Benchmark for FePS (P21/c)

Density
- calculated, r2SCAN: 5.058 g/cm³
- calculated, r2SCAN+rVV10: 5.03 g/cm³
- experiment: 4.84 g/cm³ (arsenopyrite type, 298 K, X-ray density)

Band gap
- calculated, B3PW91: 1.79 eV
- calculated, r2SCAN: 0.67 eV
- calculated, GW (G₀W₀@HSE06): 1.33 eV
- calculated, TASK: 0.67 eV
- calculated, GLLB-SC: 0.93 eV
- calculated, mTASK: 0.77 eV
- calculated, B1WC: 1.41 eV
- calculated, r2SCAN+rVV10: 0.69 eV
- calculated, PBEsol: 0.64 eV
- calculated, evGW@r2SCAN: 0.90 eV
- calculated, AM05+SOC: 0.51 eV
- calculated, LDA: 0.51 eV
- calculated, GW (G₀W₀@r2SCAN): 0.87 eV
- calculated, HSE06: 1.22 eV
- experiment: 0.25 eV (arsenopyrite type, ceramic, thermal gap, from resistivity above 500 K, resistivity vs temperature)